Relaxed structures from a DFT study of these cases:
- a Si dangling bond (backed by three N) with As in place of the Si near the interface of Si3N4 on the polar faces of Al0.25Ga0.75N
- a Si dangling bond (backed by three N) near the interface of Si3N4 on the polar faces of Al0.25Ga0.75N

They can include metastable forms and reference structures, such as a clean host or a free molecule. Learned potentials proposed many of the starting structures, and made any amorphous part.

A periodic cell (Al20AsGa55H20N146Si49, charge +2), relaxed in r2SCAN:
291
Lattice="11.4786 0 0 -0.4415 11.4701 0 -0.3003 -0.2072 23.7841" pbc="T T T"
H 7.244 10.328 0.021
N 10.202 1.193 0.464
N 0.081 6.61 0.528
N 9.167 4.406 0.636
N 6.973 2.001 0.768
N 3.79 2.672 0.845
N 0.769 3.534 0.847
N 5.887 5.108 0.79
N 3.264 5.747 0.778
N 2.154 8.888 0.818
N 10.562 9.664 0.804
N 4.303 11.089 0.783
N 8.289 7.381 0.879
N 1.64 0.397 0.956
N 5.241 8.063 0.983
N 7.464 10.438 1.001
Ga 8.732 2.512 1.222
Ga 5.665 3.224 1.34
Ga 7.755 5.567 1.297
Ga 1.823 7.042 1.304
Ga 10.133 7.84 1.314
Al 9.253 10.965 1.305
Ga 6.536 0.298 1.433
Al 0.403 1.669 1.352
Ga 10.929 4.863 1.394
Al 0.834 10.163 1.408
Ga 3.358 0.863 1.486
Ga 2.58 4.051 1.478
Ga 3.907 9.364 1.527
Ga 7.009 8.653 1.565
Al 4.8 6.35 1.681
N 8.786 2.513 3.228
N 9.231 10.934 3.22
N 0.365 1.75 3.263
N 5.651 3.325 3.327
N 10.958 4.84 3.298
N 7.79 5.545 3.278
N 1.78 7.078 3.293
N 10.107 7.83 3.269
N 0.863 10.058 3.313
N 6.525 0.211 3.371
N 3.483 0.954 3.408
N 2.581 4.088 3.392
N 3.899 9.333 3.44
N 4.787 6.35 3.496
N 6.949 8.616 3.464
Ga 1.676 0.432 3.935
Ga 10.094 1.244 3.931
Ga 6.992 2.022 3.921
Ga 9.175 4.296 3.914
Ga 10.542 9.64 3.922
Ga 3.91 2.757 3.992
Ga 0.794 3.515 3.961
Al 6.095 5.041 3.982
Al 3.022 5.824 4.019
Ga -0.025 6.601 3.961
Ga 8.328 7.319 3.951
Al 2.143 8.845 3.989
Ga 7.462 10.443 3.976
Al 5.222 8.117 4.07
Ga 4.348 11.156 4.058
N 1.691 0.454 5.896
N 10.096 1.23 5.882
N 6.984 1.961 5.893
N 3.891 2.756 5.928
N 0.778 3.542 5.909
N 9.248 4.304 5.871
N 6.109 5.04 5.861
N 2.988 5.841 5.897
N -0.019 6.56 5.913
N 8.336 7.351 5.891
N 5.195 8.139 5.929
N 2.163 8.839 5.888
N 10.535 9.648 5.87
N 7.424 10.459 5.921
N 4.368 11.132 5.998
Al 6.55 0.217 6.537
Ga 8.761 2.504 6.501
Ga 5.67 3.257 6.54
Ga 2.563 4.04 6.547
Al 10.98 4.802 6.503
Ga 7.878 5.556 6.497
Ga 4.783 6.32 6.534
Al 1.713 7.098 6.517
Ga 10.113 7.868 6.516
Ga 6.992 8.645 6.511
Al 3.888 9.37 6.541
Ga 0.828 10.138 6.548
Ga 9.214 10.919 6.538
Ga 3.45 0.966 6.569
Ga 0.38 1.735 6.556
N 6.539 0.217 8.438
N 8.76 2.504 8.445
N 10.993 4.792 8.403
N 7.829 5.554 8.431
N 1.725 7.097 8.397
N 3.919 9.331 8.425
N 3.423 1.003 8.53
N 0.419 1.702 8.525
N 5.631 3.283 8.497
N 2.611 4.004 8.498
N 4.83 6.314 8.487
N 10.108 7.908 8.46
N 6.952 8.626 8.451
N 0.848 10.19 8.52
N 9.216 10.916 8.489
Ga 9.202 4.311 9.022
Ga -0.043 6.601 9.026
Ga 8.32 7.359 9.012
Al 5.226 8.093 9.03
Ga 10.089 1.237 9.105
Ga 6.986 1.998 9.09
Al 3.901 2.754 9.11
Ga 0.838 3.517 9.132
Al 6.111 5.031 9.052
Ga 3.023 5.814 9.095
Ga 2.152 8.86 9.12
Ga 7.433 10.41 9.082
Ga 4.312 11.138 9.07
Al 1.718 0.454 9.168
Ga 10.56 9.691 9.18
N 9.198 4.314 10.947
N 6.134 5.002 10.949
N -0.014 6.643 10.949
N 8.348 7.383 10.923
N 5.216 8.088 10.92
N 3.908 2.764 11.014
N 2.973 5.84 11.049
N 7.435 10.413 11.045
N 4.267 11.051 11.013
N 1.69 0.456 11.097
N 10.074 1.298 11.052
N 7.044 1.98 11.065
N 0.823 3.498 11.137
N 2.182 8.806 11.086
N 10.561 9.754 11.203
Ga 10.968 4.868 11.519
Ga 6.47 0.166 11.588
Al 8.792 2.58 11.573
Ga 5.679 3.229 11.619
Ga 7.869 5.623 11.573
Ga 4.793 6.275 11.55
Ga 10.102 7.903 11.595
Ga 6.989 8.601 11.557
Al 3.931 9.269 11.602
Ga 3.478 0.964 11.717
Al 0.355 1.708 11.655
Al 1.672 7.071 11.67
Ga 9.137 11.026 11.744
Ga 2.611 4.055 11.769
Ga 0.942 10.119 11.855
H 0.235 1.522 13.238
H 3.724 1.128 13.297
N 6.107 0.013 13.429
N 8.942 2.951 13.382
N 10.791 5.206 13.447
N 8.073 5.78 13.496
N 5.019 6.114 13.459
N 9.996 7.817 13.493
N 6.983 8.296 13.452
N 1.407 7.138 13.553
N 4.061 8.693 13.56
N 5.594 3.145 13.745
N 2.982 4.279 13.675
N 9.033 -0.001 13.8
N 1.575 9.823 13.816
H 6.573 3.393 13.939
H -0.019 4.537 13.858
Si 9.147 4.57 13.929
H 4.263 9.631 13.948
Si 8.397 7.426 14.005
Si 5.495 7.634 14.044
Si -0.211 6.838 14.112
Si 4.597 4.658 14.222
H 0.462 2.668 14.281
Si 2.389 8.343 14.313
H 9.336 10.974 14.345
Si 5.643 1.354 14.445
Si 6.975 11.182 14.486
Si 8.854 1.722 14.555
N 0.561 3.405 14.996
Si 2.167 3.927 15.136
Si 0.901 10.604 15.106
N 7.281 1.386 15.154
N 1.538 0.809 15.378
N 10.677 10.655 15.527
N 9.206 4.329 15.598
N 3.355 2.772 15.734
N 8.471 7.869 15.713
N 4.679 0.508 15.782
N 10.107 1.845 15.76
N 5.694 7.664 15.757
N 6.598 10.188 15.801
N -0.37 6.798 15.866
Si 10.62 3.466 16.015
N 4.733 4.845 15.957
N 2.813 8.044 16.013
Si -0.097 0.813 16.129
Si 3.032 1.185 16.134
H 9.05 5.124 16.203
N 1.965 5.266 16.269
Si 7.042 8.595 16.299
Si 9.818 7.595 16.74
N 1.287 10.028 16.75
Si 4.563 3.361 16.845
Si 4.381 7.941 16.753
Si 5.281 10.882 16.783
H 6.467 2.091 16.983
Si 0.495 5.755 17.008
Si 3.463 5.414 17.063
Si -0.364 10.206 17.148
N 4.238 9.594 17.374
N 11.08 4.209 17.46
Si 2.505 9.17 17.455
N 5.699 2.364 17.606
H 6.786 6.113 17.666
N 2.614 1.355 17.791
N 10.309 8.92 17.789
N -0.14 0.323 17.858
N 9.405 6.445 17.928
N 4.068 6.716 17.963
N 7.072 8.772 18.014
N 6.829 0.13 18.058
H 1.98 0.652 18.149
N 3.523 4.014 18.067
H 8.761 2.119 18.406
N 0.601 6.732 18.453
Si 7.92 6 18.596
Si 7.359 10.363 18.745
Si 2.708 2.726 18.808
Si 10.017 3.885 18.867
Si 5.856 1.269 19.042
N 9.616 2.199 18.954
N 8.301 4.406 19.051
Si 10.558 6.496 19.223
N 2.112 8.845 19.19
Si 10.339 0.682 19.256
N 8.97 10.664 19.347
Si 10.11 9.294 19.487
Si 6.512 8.119 19.577
Si 4.265 6.292 19.686
N 4.973 -0.092 19.838
Si 1.598 7.269 19.79
N 3.902 2.283 19.945
N 1.355 3.019 19.854
N 10.902 4.947 19.929
N 5.392 4.939 20.096
N 2.559 5.864 20.134
N 7.52 6.849 20.087
N 4.901 7.919 20.142
N 6.356 2.525 20.248
N 9.906 7.766 20.167
N 6.638 9.746 20.186
Si 7.15 4.06 20.275
N 2.141 0.317 20.354
Si 1.715 10.057 20.435
Si 1.116 4.644 20.465
N -0.029 9.88 20.452
Si 3.77 0.733 20.652
Si 4.866 3.427 20.717
Si 4.783 9.716 20.68
Si 1.09 1.564 20.892
N 10.959 0.919 20.958
H -0.396 10.691 20.964
Si 8.71 7.359 21.326
N 0.707 7.362 21.412
H 0.165 8.228 21.385
N 3.127 9.863 21.547
Si 7.264 10.089 21.781
N 7.554 4.211 21.878
N 8.363 0.28 22.018
N 0.804 4.809 22.186
N 9.581 6.042 22.227
N 8.207 8.734 22.171
N 4.066 0.941 22.331
N 4.101 3.675 22.26
N 5.527 10.137 22.278
H 7.575 0.812 22.408
Si 9.816 1.242 22.369
N 1.566 2.188 22.425
N 10.175 3.007 22.386
Si -0.145 6.229 22.497
Si 9.021 4.369 22.634
Si 4.044 10.817 22.82
Si 3.26 2.303 22.933
Si 0.359 3.329 22.905
As 4.386 5.309 23.034
H 1.946 8.711 23.582
H 10.21 9.44 23.563
H 7.935 7.402 23.662
H 4.964 7.878 23.745

A periodic cell (Al20AsGa55H20N146Si49, charge -1, net moment 1 μB), relaxed in r2SCAN:
291
Lattice="11.4786 0 0 -0.4415 11.4701 0 -0.3003 -0.2072 23.7841" pbc="T T T"
H 7.262 10.331 0.018
N 10.202 1.197 0.466
N 0.05 6.637 0.531
N 9.169 4.414 0.667
N 6.985 1.982 0.767
N 3.824 2.719 0.829
N 0.75 3.526 0.835
N 6.065 5.044 0.805
N 2.123 8.905 0.84
N 10.56 9.685 0.817
N 4.301 11.084 0.774
N 1.636 0.42 0.941
N 3.104 5.815 0.937
N 8.299 7.378 0.91
N 5.237 8.047 0.914
N 7.464 10.429 1.002
Ga 8.735 2.501 1.241
Ga 10.141 7.859 1.329
Al 9.247 10.975 1.311
Ga 6.535 0.288 1.428
Ga 3.357 0.898 1.442
Al 0.402 1.681 1.351
Ga 5.689 3.197 1.374
Ga 10.946 4.877 1.399
Ga 7.834 5.577 1.441
Ga 1.789 7.055 1.377
Al 0.835 10.193 1.413
Ga 2.576 4.106 1.457
Al 4.748 6.286 1.49
Ga 6.985 8.639 1.544
Ga 3.896 9.34 1.5
N 9.225 10.942 3.228
N 0.356 1.758 3.267
N 8.783 2.522 3.252
N 5.657 3.327 3.347
N 10.962 4.848 3.311
N 10.1 7.846 3.289
N 0.86 10.079 3.322
N 6.523 0.212 3.373
N 3.489 0.96 3.385
N 2.573 4.065 3.404
N 7.82 5.555 3.365
N 4.814 6.338 3.394
N 1.736 7.116 3.373
N 3.893 9.327 3.423
N 6.942 8.619 3.45
Ga 1.68 0.45 3.921
Ga 10.092 1.249 3.937
Ga 6.993 2.022 3.933
Al 3.034 5.833 3.941
Ga 10.543 9.653 3.93
Ga 3.902 2.761 3.986
Ga 0.8 3.521 3.967
Ga 9.198 4.291 3.953
Al 6.086 5.058 3.973
Ga -0.037 6.612 3.99
Ga 8.33 7.348 3.976
Al 5.213 8.089 4.023
Al 2.134 8.86 3.998
Ga 7.455 10.442 3.971
Ga 4.342 11.151 4.037
N 1.694 0.464 5.894
N 10.097 1.231 5.893
N 6.983 1.961 5.907
N 3.894 2.755 5.931
N 0.774 3.547 5.925
N 9.252 4.306 5.906
N 6.105 5.046 5.86
N 2.995 5.847 5.86
N -0.029 6.561 5.944
N 8.333 7.364 5.914
N 5.189 8.136 5.9
N 2.164 8.855 5.901
N 10.537 9.655 5.884
N 7.42 10.461 5.925
N 4.368 11.133 5.99
Al 6.546 0.218 6.535
Ga 8.761 2.502 6.512
Ga 5.668 3.263 6.537
Ga 2.567 4.052 6.528
Al 10.982 4.805 6.524
Ga 7.873 5.561 6.5
Ga 4.774 6.324 6.52
Al 1.718 7.1 6.496
Ga 10.112 7.876 6.531
Ga 6.977 8.649 6.508
Al 3.891 9.371 6.528
Ga 9.211 10.921 6.543
Ga 3.452 0.969 6.566
Ga 0.383 1.74 6.561
Ga 0.83 10.15 6.553
N 6.535 0.219 8.44
N 10.993 4.793 8.423
N 7.825 5.556 8.438
N 1.726 7.1 8.386
N 3.922 9.332 8.419
N 3.423 1.006 8.533
N 0.42 1.702 8.537
N 8.757 2.505 8.459
N 5.629 3.289 8.498
N 2.612 4.009 8.492
N 4.828 6.32 8.482
N 10.106 7.912 8.475
N 6.945 8.629 8.454
N 0.85 10.197 8.53
N 9.213 10.918 8.498
Ga 9.199 4.314 9.029
Ga -0.04 6.606 9.027
Ga 8.316 7.363 9.016
Al 5.223 8.095 9.032
Ga 10.088 1.238 9.112
Ga 6.981 2.001 9.093
Al 3.899 2.76 9.107
Ga 0.841 3.518 9.135
Al 6.107 5.037 9.052
Ga 3.021 5.818 9.091
Ga 2.153 8.861 9.116
Ga 7.43 10.412 9.085
Ga 4.309 11.138 9.067
Al 1.72 0.459 9.176
Ga 10.561 9.694 9.19
N 6.129 5.006 10.947
N 8.345 7.383 10.927
N 5.213 8.091 10.921
N 3.905 2.768 11.008
N 9.194 4.315 10.956
N 2.966 5.845 11.041
N -0.015 6.644 10.953
N 7.434 10.413 11.049
N 4.263 11.051 11.012
N 1.695 0.461 11.11
N 10.071 1.299 11.06
N 7.04 1.982 11.068
N 0.82 3.498 11.139
N 2.184 8.807 11.086
N 10.564 9.757 11.213
Ga 10.967 4.869 11.524
Ga 6.469 0.167 11.589
Al 8.787 2.58 11.58
Ga 5.674 3.235 11.63
Ga 7.862 5.623 11.582
Ga 4.784 6.277 11.554
Ga 10.101 7.906 11.6
Ga 6.987 8.6 11.563
Al 3.93 9.27 11.61
Ga 3.486 0.974 11.712
Al 0.352 1.712 11.659
Al 1.671 7.073 11.676
Ga 2.604 4.061 11.78
Ga 9.136 11.025 11.758
Ga 0.945 10.119 11.869
H 0.226 1.526 13.238
H 3.79 1.149 13.303
N 6.09 -0.005 13.42
N 8.937 2.947 13.389
N 10.791 5.203 13.454
N 8.072 5.772 13.502
N 5.005 6.113 13.454
N 9.992 7.818 13.497
N 6.98 8.283 13.453
N 1.395 7.15 13.551
N 4.059 8.692 13.561
N 5.575 3.149 13.723
N 2.953 4.276 13.656
N 9.012 0.004 13.815
N 1.584 9.83 13.82
H 6.547 3.391 13.945
H -0.017 4.536 13.869
Si 9.145 4.567 13.934
Si 8.395 7.417 14.006
Si 5.49 7.62 14.043
H 4.262 9.628 13.953
Si -0.214 6.841 14.114
Si 4.557 4.657 14.206
H 0.441 2.653 14.281
Si 2.385 8.341 14.317
Si 5.574 1.335 14.427
H 9.312 10.975 14.358
Si 6.949 11.188 14.489
Si 8.824 1.723 14.568
N 0.551 3.386 14.998
N 7.24 1.389 15.139
Si 2.172 3.896 15.115
Si 0.896 10.601 15.107
N 1.52 0.804 15.367
N 10.67 10.643 15.526
N 9.202 4.321 15.604
N 3.368 2.734 15.703
N 8.464 7.858 15.715
N 4.646 0.453 15.768
N 10.088 1.836 15.768
N 5.688 7.653 15.756
N 6.583 10.176 15.79
N 4.71 4.834 15.939
N -0.382 6.792 15.868
Si 10.617 3.455 16.021
N 2.805 8.041 16.009
Si -0.107 0.805 16.126
Si 3.017 1.173 16.137
H 9.05 5.116 16.21
N 1.951 5.25 16.243
Si 7.034 8.589 16.295
Si 9.806 7.584 16.748
Si 4.37 7.927 16.747
Si 4.541 3.342 16.829
N 1.284 10.024 16.75
Si 5.262 10.862 16.776
H 6.421 2.058 16.914
Si 3.445 5.391 17.047
Si 0.501 5.75 17.001
Si -0.368 10.198 17.147
N 4.242 9.571 17.386
N 11.079 4.207 17.461
Si 2.507 9.163 17.451
N 5.696 2.362 17.57
H 6.811 6.051 17.689
N 2.579 1.352 17.781
N 10.3 8.915 17.79
N -0.15 0.314 17.852
N 9.401 6.433 17.94
N 4.057 6.697 17.948
N 6.843 0.118 18.031
N 3.499 4.003 18.049
N 7.081 8.766 18.009
H 2.013 0.62 18.184
N 0.609 6.743 18.439
H 8.758 2.135 18.461
Si 7.929 5.989 18.644
Si 7.365 10.36 18.736
Si 2.678 2.728 18.786
Si 10.062 3.884 18.895
Si 5.896 1.275 19.005
N 9.641 2.203 18.963
N 8.354 4.417 19.163
Si 10.571 6.507 19.224
N 2.108 8.847 19.187
Si 10.36 0.684 19.269
N 8.975 10.67 19.353
Si 10.109 9.296 19.493
Si 6.505 8.121 19.575
Si 4.273 6.274 19.668
N 4.974 -0.081 19.808
N 1.317 3.028 19.825
Si 1.608 7.266 19.791
N 3.845 2.277 19.94
N 10.931 4.969 19.926
N 5.428 4.9 20.019
N 2.568 5.859 20.125
N 7.505 6.859 20.099
N 4.897 7.914 20.128
N 6.405 2.464 20.224
N 9.905 7.77 20.167
N 6.64 9.75 20.175
Si 7.135 4.018 20.285
N 2.141 0.317 20.359
N -0.029 9.889 20.447
Si 1.716 10.061 20.433
Si 1.129 4.651 20.47
Si 3.774 0.731 20.647
Si 4.901 3.359 20.604
Si 4.781 9.732 20.66
Si 1.122 1.593 20.902
N 10.985 0.937 20.976
H -0.389 10.707 20.958
Si 8.704 7.37 21.323
N 0.713 7.367 21.405
H 0.169 8.229 21.367
N 3.135 9.875 21.53
Si 7.262 10.094 21.774
N 8.368 0.28 22.011
N 7.388 4.312 21.987
N 4.45 3.651 22.233
N 0.78 4.827 22.18
N 9.561 6.035 22.212
N 8.208 8.744 22.17
N 4.069 0.944 22.324
N 5.528 10.145 22.261
H 7.568 0.828 22.35
Si 9.817 1.247 22.38
N 1.655 2.285 22.392
N 10.117 3.033 22.374
Si -0.152 6.245 22.503
Si 8.966 4.404 22.68
As 5.644 5.062 22.701
Si 4.047 10.829 22.813
Si 3.402 2.407 22.899
Si 0.366 3.347 22.897
H 1.899 8.679 23.602
H 10.213 9.46 23.576
H 7.946 7.341 23.684
H 4.958 7.9 23.677

A periodic cell (Al20AsGa55H20N146Si49), relaxed in r2SCAN:
291
Lattice="11.4786 0 0 -0.4415 11.4701 0 -0.3003 -0.2072 23.7841" pbc="T T T"
H 7.261 10.329 0.02
N 10.194 1.204 0.475
N 0.042 6.635 0.544
N 9.169 4.414 0.676
N 6.987 1.982 0.778
N 3.825 2.72 0.834
N 0.748 3.528 0.841
N 6.064 5.046 0.81
N 2.121 8.904 0.842
N 10.558 9.685 0.819
N 4.3 11.086 0.778
N 1.632 0.421 0.947
N 3.101 5.816 0.943
N 8.298 7.376 0.916
N 5.236 8.049 0.916
N 7.463 10.428 1.005
Ga 8.735 2.505 1.237
Ga 10.136 7.861 1.329
Al 9.245 10.973 1.311
Ga 6.532 0.285 1.426
Ga 3.355 0.899 1.44
Al 0.401 1.684 1.355
Ga 5.687 3.2 1.372
Ga 10.946 4.877 1.399
Ga 7.829 5.576 1.442
Ga 1.786 7.056 1.378
Al 0.834 10.193 1.413
Ga 2.576 4.106 1.457
Al 4.747 6.287 1.49
Ga 6.983 8.639 1.543
Ga 3.895 9.341 1.499
N 8.785 2.52 3.249
N 9.223 10.942 3.23
N 0.353 1.76 3.271
N 5.657 3.326 3.347
N 10.96 4.85 3.311
N 10.098 7.847 3.29
N 0.856 10.081 3.323
N 6.522 0.211 3.372
N 3.486 0.96 3.385
N 2.571 4.064 3.405
N 7.821 5.553 3.367
N 4.813 6.339 3.394
N 1.731 7.117 3.374
N 3.891 9.327 3.423
N 6.942 8.618 3.451
Ga 1.679 0.45 3.92
Ga 10.092 1.247 3.939
Ga 6.991 2.021 3.926
Ga 9.197 4.29 3.95
Al 3.032 5.834 3.938
Ga 10.542 9.654 3.929
Ga 3.901 2.761 3.985
Ga 0.8 3.522 3.965
Al 6.083 5.058 3.973
Ga -0.039 6.614 3.991
Ga 8.327 7.347 3.976
Al 5.211 8.089 4.022
Al 2.131 8.861 3.998
Ga 7.451 10.44 3.969
Ga 4.339 11.151 4.036
N 1.689 0.464 5.893
N 10.092 1.231 5.893
N 6.983 1.962 5.9
N 3.891 2.755 5.929
N 0.77 3.548 5.92
N 9.248 4.303 5.9
N 6.102 5.046 5.859
N 2.992 5.847 5.858
N -0.036 6.562 5.943
N 8.331 7.364 5.912
N 5.187 8.136 5.899
N 2.159 8.856 5.9
N 10.531 9.655 5.881
N 7.418 10.46 5.921
N 4.364 11.134 5.987
Al 6.543 0.218 6.531
Ga 8.757 2.502 6.512
Ga 5.665 3.262 6.534
Ga 2.564 4.053 6.526
Al 10.978 4.805 6.523
Ga 7.869 5.56 6.497
Ga 4.771 6.323 6.519
Al 1.715 7.1 6.496
Ga 10.109 7.877 6.532
Ga 6.974 8.648 6.507
Al 3.888 9.371 6.528
Ga 9.207 10.92 6.542
Ga 3.448 0.969 6.563
Ga 0.38 1.741 6.558
Ga 0.826 10.149 6.551
N 6.533 0.218 8.435
N 10.988 4.793 8.418
N 7.823 5.556 8.433
N 1.722 7.099 8.384
N 6.942 8.628 8.45
N 3.918 9.332 8.416
N 3.418 1.004 8.527
N 0.414 1.702 8.53
N 8.754 2.504 8.454
N 5.627 3.286 8.492
N 2.607 4.008 8.486
N 4.824 6.318 8.478
N 10.103 7.913 8.474
N 0.842 10.194 8.524
N 9.209 10.917 8.494
Ga 9.196 4.314 9.03
Ga -0.043 6.605 9.029
Ga 8.312 7.362 9.016
Al 5.218 8.093 9.031
Ga 10.084 1.238 9.111
Ga 6.977 2 9.093
Al 3.895 2.759 9.104
Ga 0.838 3.519 9.134
Al 6.104 5.034 9.051
Ga 3.017 5.817 9.091
Ga 2.15 8.86 9.115
Ga 7.425 10.411 9.085
Ga 4.306 11.137 9.066
Al 1.714 0.456 9.171
Ga 10.555 9.695 9.191
N 6.125 5.002 10.945
N 8.34 7.382 10.925
N 5.207 8.089 10.918
N 3.9 2.766 11.004
N 9.19 4.314 10.953
N 2.962 5.843 11.038
N -0.021 6.644 10.951
N 7.428 10.412 11.046
N 4.259 11.051 11.007
N 1.684 0.456 11.097
N 10.065 1.297 11.055
N 7.036 1.981 11.064
N 0.814 3.496 11.134
N 2.176 8.807 11.082
N 10.555 9.756 11.211
Ga 10.963 4.868 11.527
Ga 6.462 0.168 11.591
Al 8.783 2.58 11.58
Ga 5.667 3.231 11.632
Ga 7.857 5.621 11.584
Ga 4.78 6.274 11.557
Ga 10.095 7.902 11.604
Ga 6.98 8.598 11.564
Al 3.925 9.269 11.609
Ga 3.474 0.97 11.712
Al 0.348 1.708 11.656
Al 1.666 7.072 11.677
Ga 2.601 4.059 11.783
Ga 9.127 11.027 11.758
Ga 0.94 10.118 11.87
H 0.222 1.51 13.233
H 3.727 1.127 13.291
N 6.09 0.004 13.421
N 8.938 2.945 13.387
N 10.789 5.202 13.453
N 8.07 5.771 13.5
N 5.003 6.111 13.454
N 1.39 7.15 13.549
N 9.988 7.818 13.497
N 6.976 8.284 13.451
N 4.054 8.694 13.558
N 5.573 3.143 13.725
N 2.95 4.276 13.656
N 9.018 -0.004 13.803
N 1.57 9.83 13.815
H 6.546 3.392 13.942
H -0.021 4.535 13.871
Si 9.143 4.566 13.936
Si 8.391 7.416 14.008
Si 5.485 7.62 14.043
H 4.256 9.628 13.952
Si -0.217 6.841 14.117
Si 4.553 4.657 14.21
H 0.44 2.65 14.29
Si 2.379 8.343 14.316
Si 5.598 1.34 14.445
H 9.318 10.971 14.354
Si 6.953 11.181 14.485
Si 8.833 1.721 14.566
N 0.548 3.388 14.999
N 7.255 1.383 15.144
Si 2.169 3.897 15.117
Si 0.89 10.602 15.108
N 1.518 0.805 15.373
N 10.664 10.646 15.531
N 9.2 4.32 15.604
N 3.366 2.737 15.706
N 8.46 7.855 15.716
N 4.652 0.461 15.768
N 10.09 1.836 15.769
N 5.684 7.654 15.755
N 6.585 10.175 15.79
N 4.707 4.835 15.942
N -0.386 6.792 15.87
Si 10.614 3.457 16.024
N 2.801 8.044 16.007
Si -0.107 0.806 16.135
Si 3.016 1.176 16.139
H 9.041 5.113 16.211
N 1.947 5.252 16.245
Si 7.031 8.587 16.298
Si 4.365 7.928 16.747
N 1.278 10.021 16.749
Si 4.537 3.344 16.835
Si 9.802 7.583 16.75
Si 5.263 10.862 16.777
H 6.425 2.067 16.926
Si 0.498 5.751 17.004
Si 3.441 5.393 17.05
Si -0.373 10.197 17.151
N 4.238 9.574 17.385
N 11.075 4.206 17.466
Si 2.503 9.165 17.452
N 5.694 2.365 17.578
H 6.804 6.049 17.696
N 2.58 1.351 17.785
N 10.295 8.914 17.794
N -0.152 0.313 17.861
N 9.396 6.432 17.943
N 6.842 0.118 18.034
N 4.051 6.7 17.951
N 7.077 8.765 18.011
N 3.494 4.005 18.054
H 2.016 0.618 18.187
N 0.605 6.743 18.444
H 8.76 2.132 18.471
Si 7.924 5.988 18.648
Si 7.363 10.359 18.738
Si 2.673 2.728 18.79
Si 10.06 3.883 18.901
Si 5.896 1.273 19.009
N 9.64 2.201 18.977
N 8.351 4.416 19.17
Si 10.566 6.507 19.226
N 2.104 8.849 19.191
Si 10.355 0.68 19.277
N 8.971 10.668 19.362
Si 10.106 9.294 19.496
Si 6.501 8.12 19.577
Si 4.268 6.276 19.67
N 4.971 -0.08 19.814
N 1.311 3.026 19.833
Si 1.602 7.268 19.795
N 3.835 2.281 19.949
N 10.927 4.97 19.933
N 5.424 4.902 20.03
N 2.562 5.861 20.131
N 7.501 6.859 20.104
N 4.892 7.916 20.131
N 6.4 2.464 20.231
N 9.903 7.768 20.172
N 6.636 9.749 20.179
Si 7.131 4.017 20.289
N 2.136 0.318 20.367
Si 1.712 10.062 20.438
Si 1.125 4.653 20.473
N -0.033 9.888 20.453
Si 4.897 3.36 20.607
Si 3.77 0.733 20.65
Si 4.777 9.731 20.662
Si 1.119 1.593 20.911
N 10.98 0.935 20.995
H -0.394 10.702 20.968
Si 8.699 7.372 21.325
N 0.708 7.371 21.418
H 0.163 8.232 21.375
N 3.131 9.875 21.537
Si 7.259 10.092 21.776
N 8.364 0.281 22.018
N 7.384 4.311 21.995
N 4.45 3.651 22.239
N 0.777 4.83 22.187
N 9.556 6.037 22.222
N 8.206 8.744 22.179
N 4.065 0.945 22.33
N 5.527 10.145 22.267
H 7.56 0.828 22.351
Si 9.804 1.258 22.375
N 1.652 2.286 22.402
N 10.113 3.037 22.382
Si -0.158 6.245 22.506
Si 8.962 4.408 22.684
As 5.641 5.063 22.698
Si 4.045 10.829 22.813
Si 3.401 2.408 22.902
Si 0.365 3.351 22.901
H 1.898 8.677 23.604
H 10.206 9.454 23.578
H 7.947 7.339 23.689
H 4.958 7.9 23.679
